crystal, symmetry, system, functional, remark, result
O diffusion toward the bulk at the Si-terminated PtSi(011) surface, -, "axes b < a < c, 1.3 O atoms/nm², from its most stable site on the surface to that up to 2.37 Å deep", rev-vdW-DF2, "not checked against measurements; metastable, as a structure with a displaced host atom lies lower; the saddle leads to a state with a displaced host atom", overall activation energy (no ZPE) 2.61 eV; shift in activation energy due to zero-point vibrations 0 eV; rate prefactor ν at 300 °C 1.4e+12 s⁻¹
"amorphous mixed oxide of indium, gallium and zinc in the atomic proportions 10:1:1", -, "O atom (bonded to 3 In and 1 Zn; 2.83 Å from the defect) at an O vacancy holding one H (charge -1; as H on metal; the missing O was bonded to 4 In; nearest metals In at 2.0 Å, In at 2.5 Å, In at 2.5 Å, Ga at 2.7 Å and In at 3.2 Å)", r2SCAN, "such values missed their lab check; a learned potential made the glass; it may ionize in a larger cell; metals trap two of the electrons, and in HSE06 such forms are almost never as stable as charge +1; includes a lasting rearrangement of the glass", C_Q (e²qQ/h) of ¹⁷O 5.53 MHz; quadrupolar asymmetry parameter ηQ 0.52
"aminated monoclinic HfO2(001), with 3.8 bridging NH2 and 3.8 bridging OH per nm², then modified (NH2 replaced by Br: 0.9 per nm²)", -, "recoil ejection of Br from the surface, kick along the outward normal to the Br atom, which has 1 Br-Hf bond to the surface and lies 0.19 Å below the highest atom, 1.06 nm² cell at 0 K", r2SCAN, not checked against measurements, frozen-geometry removal energy E_rem of neutral Br 5.04 eV
P-4m2 Si3Ge with 3.8×10²⁰ Bi atoms/cm³ occupying 1.04% of the Si positions, -, "ordered alloy, periodic array of neutral dopants, site beside 2 Si and 2 Ge, at the undoped r2SCAN lattice, site symmetry mm2, no spin-orbit coupling", r2SCAN, "not checked against measurements; another form is close in energy, and other methods may prefer it; the sampled k-points may miss some valleys", Fermi level relative to the conduction band minimum 0.284 eV
ordered Hf0.5Zr0.5O2, Pc, "N_{O}–Ga_{Hf} complex, an ordered alloy, in its lowest form at each charge", HSE06, it may have changed its form; not checked against measurements, "strain-induced shift in formation energy under +2% in-plane biaxial strain on (001), q = -2, EF = E_VBM -80 meV"
bare wurtzite ZnO(10-10), -, "ordered monolayer of the phosphonic acid C2H7O3P (R-PO(OH)2 → RPO3H* + H*, R = ethyl, H* on a surface anion), 2.39 molecules per nm², 2 per cell", optB88-vdW on rev-vdW-DF2 geometries, "this kind of calculation missed its lab check; such changes were mostly too negative; protons moved, so the layer isn't quite the equation's product", coating-induced vacuum level shift without band bending -0.18 eV
vanadium-doped P6₃mc ZnO with 1.39% substitution on the zinc sublattice (5.9×10²⁰ dopant atoms/cm³), -, "periodic array of neutral dopants, at the undoped r2SCAN lattice, no spin-orbit coupling", LAK on r2SCAN geometries, the same calculation in HSE06 missed its lab check, "rigid-band optical mass m*_opt along c of the undoped crystal at matched electron density 0.389 mₑ; conductivity effective mass perpendicular to c (pristine host, rigid-band model, same electron density) 0.403 mₑ"
"dehydrated amorphous SiO2 with strained, exposed Si sites and 1.4 free OH/nm²", -, "Sn atom (bonded to 4 N, and to O of the surface) of intact adsorbed Sn(NMe2)4, coverage 0.69 per nm²", HSE06 ΔSCF on r2SCAN+rVV10 geometries, "its lab check passed, but had no case like this; one small patch, and a learned potential made the glass; the surface is metastable, as it has a lower form; its calibration, in a metal, may not carry over", "Sn 3d5/2 core-level binding energy (CLBE, from the surface's pre-adsorption vacuum level, aligned to one measured peak) 493.03 eV"
8-formula-unit BaTiO3 perovskite supercell with 4 La substituted for Ba and 4 Al for Ti, -, "one quasi-random cell, stress-free, space group Cc", r2SCAN+rVV10, not checked against measurements, O-projected weight of the valence band edge 0.97; relative contribution of Ti orbitals to the CB edge 0.89; relative contribution of O orbitals to the CB edge 0.08
a shorted capacitor of polar (Pca21) Hf0.5Zr0.5O2 (001) between TiN(110) electrodes, -, "8 cation planes thick, ordered alloy, rock-salt TiN strained to fit the film, abrupt single-domain model, polarization counted from cubic fluorite", RPBE on r2SCAN+rVV10 geometries, the same calculation in r2SCAN+rVV10 missed its lab check; includes any change in the interface's bonding, Φn(P away from electrode) − Φn(P toward electrode) 1.32 eV
"heavily cadmium-doped AlSb (F-43m, 1.1×10²¹ dopant atoms/cm³ on 6.25% of the aluminum sites)", -, "periodic array of neutral dopants, at the undoped r2SCAN+rVV10 lattice, no spin-orbit coupling", HSE06 on r2SCAN geometries, this method missed its lab check, theoretical doping-induced band gap change between the host-like band edges -0.086 eV
aqueous cleavage of the Si-Si bond of SiF3-SiH2PH2 (a cluster model of phosphorus-doped silicon) by water, -, "3 further explicit waters, in pure water, associative path", PBE0-D3(BJ)/SMD//B3LYP-D4, this method missed its lab check, "complexation free energy at 25 °C (reactant complex minus separated reactants) 22.5 kJ/mol; first transition-state free energy with respect to infinitely separated reactants (silicon–oxygen bond formation and hydrogen transfer, 25 °C) 51.8 kJ/mol; G(adduct intermediate) − G(separated reactants) at 25 °C 8.4 kJ/mol; ΔG(TS2) vs. separated reactants (Si-Si breaks, H transfer, 25 °C) 86.8 kJ/mol; Gibbs free energy change from the separated reactants to the product complex at 25 °C -76.9 kJ/mol"